DFT results

pristine Ru(0001), reaction [C4H9S]* + Ru(EtCp)2 → EtCp* + [C4H9S]Ru(EtCp) (Ru(EtCp)2 = bis(ethylcyclopentadienyl)ruthenium) at a full inhibitor layer of butanethiol (bound by BuSH → C4H9S* + ½ H2; 5.7 per nm²), less one molecule per cell,, 1.57 nm² cell, gas at 10 Pa by transition-state theory on optB88-vdW//r²SCAN+rVV10 (remark: not checked against measurements; an inhibitor lifts off the surface, over an unknown barrier; from a constrained structure, not a true saddle; includes a rearrangement of the surface; its electronic state is in doubt; the final products' energy is unknown; the top may be a constrained point on the way into the layer; with estimated vibrations) → log10 of the net rate per site in s⁻¹, ignoring competing reactions (150 °C) -22.8, log10 of the net rate per site in s⁻¹, ignoring competing reactions (250 °C) -18.8, log10 of the net rate per site in s⁻¹, ignoring competing reactions (350 °C) -16.0
baddeleyite-type hafnia, Si_Hf-N_O complex, charge 0, spin 1/2, on the O site with 4 Hf at a mean 2.20 Å, about C1 symmetry, nucleus: O with 3 Hf at 2.06 to 2.15 Å, 2.39 Å from the atom with the most spin by HSE06 (remark: this charge is never the stable one) → isotropic ¹⁷O hyperfine coupling a -51.2 MHz, axial ¹⁷O hyperfine coupling b (A∥ = a + 2b) -25.0 MHz, quadrupole coupling eQVzz/h of ¹⁷O -1.28 MHz, field-gradient asymmetry η 0.83, net spin on the atom (in its Voronoi cell) 0.147 electrons, net s spin on the atom (in its PAW sphere) 0.007 electrons
H-capped Si(110) surface, one H per top-layer Si atom, reaction Si-H* + SiMe3(NMe2) → Si-SiMe3* + HNMe2 (ligand exchange on a hydrogen-ended surface), 1.25 nm² cell by rev-vdW-DF2//r²SCAN+rVV10 (remark: not checked against measurements) → activation barrier (from the adsorbed state) 1.56 eV, transition-state energy (relative to the separated reactants) 1.13 eV, reverse barrier (from the adsorbed products) 1.13 eV, overall barrier (largest rise from any state to a later one, desorption included) 1.56 eV
Ru2Si [Pnma], interstitial Si by RPBE + transition-state theory with r²SCAN vibrations (remark: the same calculation in r2SCAN missed its lab check on diffusion in compounds; a lower path may exist) → log10 of the defect's own diffusion coefficient in cm²/s at 300 °C (along b) -9.0
a-SiO2 with OH coverage of 4.1 nm⁻², I atom (bonded to Ti; one of 2 alike) of intact adsorbed TiI4, coverage 0.69 per nm² by r²SCAN ΔSCF on r²SCAN+rVV10 geometries (remark: not checked against measurements; one small patch, and a learned potential made the glass; the surface is metastable, as it has a lower form) → core-level I 3d5/2 binding-energy shift (relative to I bonded to Ti in gaseous titanium tetraiodide) -2.01 eV, initial-state part of the I 3d5/2 shift (relative to I bonded to Ti in gaseous titanium tetraiodide) -1.24 eV, final-state (screening) part of the I 3d5/2 shift (relative to I bonded to Ti in gaseous titanium tetraiodide) -0.77 eV
low-density amorphous InGaZnO4 (5.24 g/cm³), O vacancy (charge +1; the missing O was bonded to 2 Ga and 2 Zn; nearest metals Ga at 1.7 Å, Zn at 2.1 Å, Zn at 2.3 Å, Ga at 2.6 Å and Zn at 3.5 Å) by HSE06 (remark: not checked against measurements; a learned potential made the glass; the structure isn't a minimum in HSE06) → energy relative to the mean of the two neighbouring charge states (positive if this form is never stable) 1.28 eV
step HF* + O* → OH* + F* on the (111) facet of Mo by RPBE//rev-vdW-DF2 → activation barrier from the separately adsorbed reactants 0.20 eV
amorphous Al2O3 with 7.2×10¹⁴ OH/cm², 1,3-dimethylimidazol-2-ylidene adsorbed, 1.11 nm² cell by transition-state theory on optB88-vdW//r²SCAN+rVV10 (remark: not checked against measurements; one patch of a glass that a learned potential made; the slab has a lower form) → Arrhenius activation energy of molecular desorption (250 °C) 1.84 eV, log10 of the rate constant of molecular desorption in s⁻¹ (150 °C) -3.9, log10 of the rate constant of molecular desorption in s⁻¹ (250 °C) 0.3, log10 of the rate constant of molecular desorption in s⁻¹ (350 °C) 3.1, log10 of the rate constant of molecular desorption in s⁻¹ (450 °C) 5.2
hydroxylated anatase TiO2(001) with 4.7 terminal OH/nm², reaction O-H* + TiCl4 → O-TiCl3* + HCl (first ligand exchange), 1.28 nm² cell by rev-vdW-DF2//r²SCAN+rVV10 (remark: not checked against measurements; a more strongly bound state lies off this path) → adsorption energy before reaction (negative if bound) -0.64 eV
amorphous In-Ga-Zn-O (In:Ga:Zn = 1:3:2), Ga atom (with a share of the trapped electrons; neighbours O at 1.85, 1.89 and 1.92 Å; nearest metal Ga at 2.51 Å; 1.54 Å from the defect) at an O vacancy (charge 0; the missing O was bonded to 1 In and 2 Ga; nearest metals Ga at 1.5 Å, Ga at 1.6 Å, In at 2.7 Å, Zn at 3.3 Å and In at 3.5 Å) by LAK ΔSCF on r²SCAN geometries (remark: not checked against measurements; a learned potential made the glass) → core-level Ga 2p binding-energy shift (relative to its element's mean in the defect-free film) -0.33 eV
amorphous ternary oxide containing indium and gallium in a mole ratio of 1 to 2, 24 In atoms, defect-free, quenched sample 1 by HSE06 on r²SCAN geometries (remark: such values missed their lab check, which had only other elements; a learned potential made the glass) → mean size of the quadrupole coupling C_Q of ¹¹⁵In (over all) 243 MHz, mean size of the quadrupole coupling C_Q of ¹¹⁵In (over the 10 bonded to 5 O) 255 MHz, mean size of the quadrupole coupling C_Q of ¹¹⁵In (over the 11 bonded to 6 O) 236 MHz
gas-phase reaction TeH(NHMe) → Te + MeNH2 by PBE0-D3(BJ) (remark: not checked against measurements; spin-orbit coupling is treated only roughly) → reaction enthalpy at 298 K 56.3 kJ/mol, reaction entropy at 298 K and 1 bar 114 J/(mol K)
an O vacancy near the interface of amorphous SiO2 on amorphous InGaZnO4, 1.2 Å into the amorphous InGaZnO4 from interface 2, total charge +1, reaction: H in the O vacancy → the vacancy + H on a nearby anion by HISS (remark: one path at one site in one model; not checked against measurements) → forward barrier 1.05 eV
porous organosilicate glass (SiCOH) with two methyl groups to three Si (modelled as Si27C18O45H54), one Ar atom, at one cell's bottleneck, centred 3.16 Å from the nearest atom of the undisturbed glass, closest contact Ar to H 3.19 Å by r²SCAN on r²SCAN+rVV10 geometries (remark: not checked against measurements; the glass is a bond-switching model; the top is approximate, as no saddle converged) → barrier to permeation (highest point of the easiest path through the glass, relative to the free gas) -0.03 eV, barrier to diffusion (highest point of the easiest path through the glass, relative to the lowest site) 0.03 eV
gaseous Sn(OtBu), name: (tert-butoxo)tin by ωB97M-V//ωB97X-D3(BJ) (remark: not checked against measurements) → vertical ionization energy 6.46 eV, adiabatic ionization energy 6.23 eV, vertical electron affinity 0.71 eV, adiabatic electron affinity 0.88 eV, anion vertical detachment energy 0.96 eV
cyclo[CH2CH2CH2CHCHCH]* on W(110) by rev-vdW-DF2 → shortest bond from adsorbate C to surface W 2.16 Å, longest C-C bond length within the adsorbate 1.54 Å
the gas-phase dissociative ionization e⁻ + ZnO → Zn⁺ + O + 2 e⁻ by B2GP-PLYP-D3(BJ)//ωB97X-D3(BJ) (remark: not checked against measurements; the neutral has a lower form) → thermochemical threshold energy at 0 K 10.34 eV
wurtzite GaN with Fe on 25% of the cation sites, stress-free, one quasi-random Ga36Fe12N48 cell by HSE06 (remark: not checked against measurements; an electronic state is unsure) → electromechanical coupling kt² 1.7 %
gaseous VCl3(SH), name: trichloro(sulfanyl)vanadium by ωB97X-D3(BJ) → Hirshfeld spin population on the sulfanyl ligand -0.03
solid C8H24GeN4O4 (SMILES CN(C)[O][Ge]([O]N(C)C)([O]N(C)C)[O]N(C)C), molecular crystal, space group P-1, 2 formula units per primitive cell by r²SCAN-D4//rev-vdW-DF2 (remark: the same calculation in rev-vdW-DF2 missed its lab check on differences between like compounds) → static sublimation energy (no vibrations) 103.2 kJ/mol, sublimation enthalpy at 298 K (estimated as the static energy minus 2RT) 98.2 kJ/mol, D4 dispersion part of the static sublimation energy 61.3 kJ/mol
quartz-type germania, Cl–vacancy pair moving on the O sublattice, path: the lowest for long-range travel along one line, charge +1 by r²SCAN (remark: a rival form or path lies close; not checked against measurements) → lowest principal value of the saddle's elastic dipole less the ground state's orientation average (positive if it expands the crystal) -3.2 eV, middle principal value of the saddle's elastic dipole less the ground state's orientation average (positive if it expands the crystal) -0.9 eV, highest principal value of the saddle's elastic dipole less the ground state's orientation average (positive if it expands the crystal) 2.2 eV
GB diffusion of Bi in the Σ5 (310)[001] symmetric tilt GB of fcc Cu by r²SCAN (remark: this method missed its lab check; may depend on the cell's width) → migration barrier of the Bi interstitial or interstitialcy (along [001]) 1.24 eV, migration barrier of the Bi interstitial or interstitialcy (along [1-30]) 1.42 eV
[SnF3(OH)3]²⁻ + HF ⇌ [SnF4(OH)2]²⁻ + H2O in water by LC-ωPBE-D3(BJ)/SMD//B3LYP-D4 with no outer waters (remark: not checked against measurements, and ωB97M-V/SMD's mean absolute error on binding constants is 8.1 log units) → log10 of the equilibrium constant at 25 °C 9.8
RuSi(110) (CsCl prototype, Ru/Si termination) with Ta on one Si site 2.1 Å deep by BEEF-vdW on rescaled rev-vdW-DF2 geometries (remark: the same calculation in rev-vdW-DF2 missed its lab check on pure metals) → substitution energy (Ta taken from solid Ta, Si returned to solid Si) 0.12 eV, segregation energy (from the like site 4.2 Å deep, negative if this site is favored) -0.34 eV
Ti(NH3)Br2* dissociation into TiBr2* and NH3* on the N/Ti-terminated TiN(100) surface by rev-vdW-DF2 → Ti-N distance in the transition state (breaking bond) 2.60 Å, magnitude of the transition state's imaginary frequency (rigid slab) 79 cm-1, net Bader charge on the adsorbate in the transition state -0.03 e, zero-point correction to the forward barrier -0.03 eV
isolated neutral S–I diatomic system, lowest electronic state found by scalar-relativistic r²SCAN → highest occupied orbital energy (0.6 Å apart) -3.16 eV, highest occupied orbital energy (0.7 Å apart) -3.82 eV, highest occupied orbital energy (0.8 Å apart) -3.92 eV, highest occupied orbital energy (0.9 Å apart) -3.09 eV, highest occupied orbital energy (1 Å apart) -3.40 eV, highest occupied orbital energy (1.1 Å apart) -3.49 eV
MnP-type RhSi(011) slab in which one Rh atom 0.5 Å below the Si-terminated surface is replaced by C, axes b < a < c, C relaxes off the site by BEEF-vdW on rescaled rev-vdW-DF2 geometries (remark: the same calculation in rev-vdW-DF2 missed its lab check on pure metals) → substitution energy (C taken from gaseous CH4 minus 2 H2, Rh returned to solid Rh) 4.80 eV
Al dopant on the Hf site at the 180° (100) domain wall in orthorhombic Pca2_1 Hf0.5Zr0.5O2, with the tetragonal pattern reversed and the polar layers in register, cations ordered in planes that alternate along c, charge -1, defect at (0, 0, 0) of the non-polar parent's cell, one defect per 51 Å² of wall, wall moving with oxygen crossing the cation plane by PBEsol on r²SCAN+rVV10 geometries (remark: not checked against measurements; the wall slides freely from some places; uncorrected for its images' field, which can attract the wall) → highest overall climb for the wall to pass the defect (easier direction) 0.372 eV, highest overall climb for the wall to pass the defect (harder direction) 0.550 eV
trinickel silicide (Ni3Si) [No. 221], Si_Ni center by PBEsol + dilute-defect thermodynamics (remark: not checked against measurements; uses lower magnetic states in which it wasn't relaxed) → effective (Arrhenius) formation energy at 300 °C (stoichiometric crystal) 1.18 eV, effective (Arrhenius) formation energy at 300 °C (0.2 at.% excess Ni) 2.37 eV, effective (Arrhenius) formation energy at 300 °C (0.2 at.% excess Si) 0.00 eV
lutetium-doped zinc blende Al0.75Sc0.25N, 2.08 at.% on the cation sublattice, stress-free, one quasi-random Al35Sc12LuN48 cell by LDA (remark: not checked against measurements) → lattice constant a 4.472 Å
interstitial O in a metal/insulator/metal stack of amorphous HfO2 between W(110) electrodes, with 6.2 more O per nm², 1.4 Å from the electrode's outer plane at interface 2, 8.8×10¹³ per cm² by r²SCAN (remark: one site in one model; only its sign was checked against measurements) → shift of the electron barrier (positive if the effective work function rises) 0.02 eV
4H-silicon carbide [No. 186], C_i-P_Si complex, 4H polytype, charge 0, spin 1/2, on the hexagonal site of Si, about Cs symmetry, nucleus: Si with 4 C at 1.83 to 1.89 Å, 3.62 Å from the atom with the most spin, mean of 2 alike by r²SCAN on HSE06 geometries (remark: the isotropic part lacks core polarization) → isotropic ²⁹Si hyperfine coupling a -13.7 MHz, axial ²⁹Si hyperfine coupling b (A∥ = a + 2b) -1.00 MHz